DFT results

ordered CaCu2As0.5P1.5 (P-4m2, No. 115) by DFT (r2SCAN) -> real part ε_1 of the complex permittivity for 633 nm light 4.9, Im(ε) at 633 nm 4.0
Ti2MnNiIr2Ga2 (P-4m2, No. 115) by DFT (r2SCAN) -> Ti 3d contribution to N(E_F) in states per eV per Ti atom 0.53, Mn 3d contribution to N(E_F) in states per eV per Mn atom 0.54, Ni 3d contribution to N(E_F) in states per eV per Ni atom 0.35, Ir 5d contribution to N(E_F) in states per eV per Ir atom 0.22, Ga 4s contribution to N(E_F) in states per eV per Ga atom 0.015, Ga 4p contribution to N(E_F) in states per eV per Ga atom 0.15